Simulation summary

γ-GaSe (#160), +1.6% biaxial strain parallel to (0001)
functional: SevenNet-0+D3(BJ) (machine-learned potential)
strain energy per atom: 3.919 meV per atom
average in-plane normal stress (+ tensile, − compressive): 1.527 GPa

Sc2In2AlN5 (I4mm), +0.8% uniaxial strain along [001]
functional: DFT-PBE
strain energy per atom: 0.400 meV per atom
uniaxial stress σ (positive in tension): 1.519 GPa